Calculated properties

rev-vdW-DF2 run on AgAuS₂ in #12 finished: V/N = 20.3 A^3/atom